First-principles data

Crystal  Symmetry  Case  Method  Result  expt.
Cu3Ni2  P-3m1, #164  -  DFT-r2SCAN  compression modulus 188 GPa  -
TiNiSi  P-62m  (11-21) surface  DFT-r2SCAN  E_surf 2.2 J m-2  -
CoO6PSb  P21/c, #14  -  r2SCAN+U+rVV10  volume 11 Å³/atom  -
InIrO  R-3, #148  -  DFT-r2SCAN  magnetization M 0.0 μB/atom  -
AsCo3P  Fd-3m, #227  -  r2SCAN+rVV10  magnetization M 0.0 μB/atom  -
La3Mn2O14Os3  C2, #5  -  r2SCAN+U  largest site-resolved magnetic moment 4.07 μ_B; magnetization 0.00 T; lowest energy among non-FM spin configurations, referenced to FM -174 meV per magnetic atom  -
HgPbSr2  P4/mmm, #123  -  DFT-r2SCAN  shear modulus μ 21 GPa; tensile modulus 51 GPa  -
CuHfO6Y2  C2/c, #15  -  DFT-r2SCAN  magnetization M 0.0 μB/atom  -
ZrWSe4  P63/mmc  -  r2SCAN+rVV10  magnetization M 0.0 μB/atom  -
Mn2GaC MAX phase  P63/mmc  -  DFT-r2SCAN  density ρ 7.05 g cm⁻³; formation energy ΔEcp relative to the most competing phases -15 meV atom⁻¹; E_coh per atom 4.40 eV/atom; density of states at the Fermi energy 0.39 per eV per atom  density 6.96 g/cm³ (theoretical density from lattice parameters)
In2Sn3Si2  P1  -  DFT-r2SCAN  volume 29 Å³/atom  -
NaPRa  Pnma, #62  -  DFT-r2SCAN  formation energy -0.9 eV/atom  -
Al2Fe4MoTa  P4/mmm, #123  double counting: fixed, bands: pbesol, kelvin: 600  PBEsol+DMFT at 600 K with a fixed double counting, paramagnetic  Eg (DMFT, paramagnetic) 0.0 eV; DFT+DMFT mass enhancement factor 1.72; Sommerfeld coefficient γ per formula unit from DMFT 30.7 mJ/(mol K²); maximum persistent local moment μ_loc (one Cartesian component, paramagnetic DMFT) 0.44 μ_B; largest instantaneous local magnetic moment along one axis from DMFT 1.75 μ_B  -
TiNb3B8  P6/mmm  -  DFT-r2SCAN  volume 9 Å³/atom  -
Ba2S8Zr3  C2/m, #12  -  diffusion Monte Carlo on cohesion (with LDA's fixed nodes)  DMC cohesive energy 5.53 eV/atom  -
CoPd6Sr2  Fm-3m, #225  -  DFT-r2SCAN  volume 19 Å³/atom  -